Computed values

Compound  Case  Functional  Remark  ⁹¹Zr anisotropic hyperfine coupling constant b (A∥ = a + 2b) [MHz]
monoclinic zirconium oxide  As at the O position (As_O), charge +2, spin 1/2, on the O site with 3 Zr at a mean 2.09 Å, about C1 symmetry, nucleus: Zr with 6 O at 2.03 to 2.34 Å and 1 As at 2.86 Å, 2.86 Å from the atom with the most spin  DD-PBE0 on HSE06 geometries  this charge is never the stable one; the isotropic part lacks core polarization  -10.2